Computed values

DFT-PBEsol run on Sr7Ni2Pd15 in P-3m1 (remark: the magnetic order is undecided) finished: net spin moment = 0.00 μ_B/atom
r2SCANh run on NaTaWO₆ in Pnma finished: net spin moment = 0.00 μ_B/atom
DFT (r2SCAN) run on Fe₂TiSi in Fm3̄m finished: net spin moment = 0.00 μ_B/atom
DFT (r2SCAN) run on MnGaB in C2/m finished: net spin moment = 0.41 μ_B/atom
r2SCAN+rVV10 run on ZrNb₂O₇ in Pnna finished: net spin moment = 0.00 μ_B/atom
DFT (r2SCAN) run on WCuSi2 in P63/mmc finished: net spin moment = 0.00 μ_B/atom
DFT (r2SCAN) run on SrO₂ in I4/m finished: net spin moment = 0.00 μ_B/atom
DFT (r2SCAN) run on CsBI₄ in Pnma finished: net spin moment = 0.00 μ_B/atom